CdZn3SeTe3 (Amm2) / r²SCAN+D4 / hole mass (harmonic mean over directions) 0.237 m_e